DFT results

With PET-MAD-S 1.6 (machine-learned potential), we obtain for tetragonal Pd2Ge (#129) (+1.2% isotropic strain within the (001) plane) a strain energy per atom of 3.201 meV/atom and an average in-plane stress (tensile positive) of 2.711 GPa.
Calculations on HP1-SiS2 (sheared by +3.6% between the [010] and [100] axes) with rev-vdW-DF2 yield a strain energy per atom of 1.082 meV/atom and a shear stress σs of 0.426 GPa.
Calculations on YAP (YAlO3) ((100)-plane biaxial strain: +3%, cell clamped out of plane) with PET-OMat-S (machine-learned potential) yield a strain energy per atom of 25.25 meV/atom and an average in-plane stress (tensile positive) of 12.02 GPa.
Calculations on rhombohedral In5Ga3As5Sb3 (#160) (-1.2% isotropic strain within the (0001) plane) with PBEsol yield a strain energy per atom of 2.855 meV/atom and an average in-plane stress (tensile positive) of -1.300 GPa.
With EAM (force field), we obtain for trigonal Ni2Cu (#164) ((0001)-plane biaxial strain: +1.5%, cell clamped out of plane) a strain energy per atom of 5.598 meV/atom and an average in-plane stress (tensile positive) of 5.053 GPa.
With PBEsol, we obtain for trigonal Mn2Ga2Si (#164) ((0001)-plane biaxial strain: -3%, cell clamped out of plane) a strain energy per atom of 30.70 meV/atom and an average in-plane stress (tensile positive) of -12.69 GPa.
Calculations on tetragonal HfSi5N8 (#82) (+2% isotropic strain within the (001) plane) with SCAN+rVV10 yield a strain energy per atom of 7.799 meV/atom and an average in-plane stress (tensile positive) of 6.254 GPa.
With PET-MAD-S 1.6 (machine-learned potential), we obtain for trigonal Ca3Au2Zn2Sb4 (#164) (+1.2% isotropic strain within the (0001) plane) a strain energy per atom of 2.999 meV/atom and an average in-plane stress (tensile positive) of 1.572 GPa.
Calculations on C40 CrSi2 (#180) (+1% strain along [0001], no Poisson relaxation) with r2SCAN yield a strain energy per atom of 1.597 meV/atom and an axial stress under uniaxial loading (tensile positive) of 4.368 GPa.
With MACE-MPA-0+D3(BJ) (machine-learned potential), we obtain for orthorhombic Ga2AlAs3 (#36) (uniaxial strain ε = -0.5% along [100]) a strain energy per atom of 0.165 meV/atom and an axial stress under uniaxial loading (tensile positive) of -0.468 GPa.
With SCAN+rVV10, we obtain for cubic Fe3Al (#225) (+1% isotropic strain within the (111) plane) (remark: doubtful) a strain energy per atom of 2.425 meV/atom and an average in-plane stress (tensile positive) of 2.919 GPa.
Calculations on Cd4HgSe2Te3 (R3m) (+1.2% uniaxial strain along [11-20]) with Stillinger-Weber (force field) yield a strain energy per atom of 0.823 meV/atom and an axial stress under uniaxial loading (tensile positive) of 0.696 GPa.